DFT results

At the r2SCAN+rVV10 level, RbNaCdSe₂ in No. 156 shows a magnitude of CQ(Na) of 2.57 MHz, a maximum sodium nuclear quadrupole resonance (NQR) frequency of 1.29 MHz, an EFG tensor eigenvalue Vzz for Cd of -5.92 ×10²¹ V/m² and a ηQ(Cd) of 0.00.
According to r2SCAN, Hf₂ZrFeCu₂Al₃ in No. 38 has a C44 of 50.3 GPa, a C55 of 103 GPa and a C66 of 100 GPa.
At the r2SCAN level, NiIr₂Ge₄ in No. 12 shows an intraband plasma frequency of 3.88 eV, an rms electron group velocity at EF of 5.54 ×10⁵ m/s, a product of electrical resistivity ρ and carrier mean free path λ of 19.2 ×10⁻¹⁶ Ω m², a ħω_p,min of 2.79 eV, a largest intraband plasma frequency of 5.16 eV and a product of resistivity and electron mean free path along the most favourable axis of 11.0 ×10⁻¹⁶ Ω m².
At the r2SCAN+rVV10 level, K₄PaPu₃Te₈ in No. 166 shows a net spin moment of 1.1 Bohr magnetons per atom.
According to r2SCAN, La₆AgSn in No. 139 has an interband imaginary permittivity ε″ at 0.5 eV of 97, an interband imaginary permittivity ε″ at 0.75 eV of 68, an interband imaginary permittivity ε″ at 1 eV of 52, an interband imaginary permittivity ε″ at 1.25 eV of 41, an interband imaginary permittivity ε″ at 1.5 eV of 32 and an interband imaginary permittivity ε″ at 2 eV of 22.
According to r2SCAN, La2IrGa2 in C2/m has a volume of 25 Å³ per atom.
According to r2SCAN+rVV10, Fr₂AgBr₅ in No. 107 has an energy above the convex hull of 65 meV atom⁻¹, a ρ_calc of 5.19 g/cm^3 and a formation enthalpy with spin-orbit coupling of -1.125 eV/atom.
According to r2SCAN, cubic UNi₂Sn has a reflectance at 450 nm of 41 %, a reflectance at 550 nm of 51 %, a reflectance at 633 nm of 50 % and a reflectance at 650 nm of 50 %.
At the HSE06 level, Cs₂RbHgH₅ in No. 140 shows a calculated Eg^dir of 3.58 eV, a calculated band gap in the presence of spin-orbit coupling of 3.58 eV and a calculated smallest same-k valence-to-conduction gap with SOC of 3.58 eV.
According to r2SCAN, Zr3Rh2Zn in P4/mmm has a ⟨V_Bader⟩(Zr) of 14.5 Å3, a ⟨V_Bader⟩(Rh) of 22.2 Å3 and a ⟨V_Bader⟩(Zn) of 19.3 Å3.
According to r2SCAN, Mg2Pt3Ge in R-3m has a DOS(EF) of 0.27 per eV per atom.
According to r2SCAN, Cu₃Ag₄ in No. 139 has a lightness in the CIE L*a*b* color space of 91, a redness (a*) of 4, a CIELAB b* of 10 and a CIELAB chroma C* of 11.
According to r2SCAN, Sr₂Pd₃AgZn₄ in No. 115 has a Pd 4d electron count per atom (filled states) of 9.7, a mean energy of the filled palladium 4d states measured from the Fermi level of -3.04 eV, an Ag 4d electron count per atom (filled states) of 9.9, a mean energy of the filled silver 4d states measured from the Fermi level of -5.30 eV, a Zn 3d electron count per atom (filled states) of 10 and a mean energy of the filled zinc 3d states measured from the Fermi level of -7.40 eV.
According to r2SCAN, LaPtGa₂Al in No. 44 has a ρλ along the worst axis of 18.6 ×10⁻¹⁶ Ω m².
At the r2SCAN+rVV10 level, the Mössbauer signal from 119Sn nuclei in InSnBi₂ in No. 225 shows a δ(Sn) relative to CaSnO₃ or SnO₂ of 3.00 mm/s and a Mössbauer quadrupole splitting of tin of 0.00 mm/s.
According to r2SCAN, Nb2V3Si4 in P21/c has a bulk modulus −V(∂P/∂V) of 198 GPa.
According to r2SCAN, Ca₂N₂F in No. 15 has a hyperbolic bandwidth of 1.27 eV and an interband ε2 averaged over 800–2500 nm of 6.0.
According to HSE06, C₁₁H₁₆Cl₂CuN₄ in No. 2 has a calculated Eg^dir of 3.20 eV.
At the r2SCAN+rVV10 level, CaAg₆Cl₈ in No. 147 shows a me* in the ab plane of 0.29 m0 and a conduction-band effective mass along c of 0.50 m0.
At the r2SCAN level, monoclinic Ga2S3 in Cc shows a conduction-band effective mass at 20° from the normal to the (001) plane of 0.23 m0, an electron effective mass at 20° from the a axis of 0.31 m0 and an electron effective mass along [010] of 0.37 m0.
According to r2SCAN, Na₂HoMoO₄(PO₄) in No. 73 has an electron effective mass m* of 4.60 m0.
According to r2SCAN+rVV10, Bi₂Te₂S in No. 160 has a bulk modulus B of 34 GPa.
At the r2SCAN+rVV10 level, K₂NpGeS₄ in No. 10 shows a mh* (∥ a) of 0.40 m0, a hole effective mass along [010] of 3.2 m0 and an effective mass of holes along c* of 21 m0.
According to r2SCAN, Hf₂CoB₂ in No. 127 has a magnitude of CQ(Co) of 23.9 MHz, a maximum cobalt nuclear quadrupole resonance (NQR) frequency of 5.11 MHz, an EFG tensor eigenvalue Vzz for B of 0.41 ×10²¹ V/m², a ηQ(B) of 0.43, a magnitude of CQ(B) of 0.402 MHz and a maximum boron nuclear quadrupole resonance (NQR) frequency of 0.207 MHz.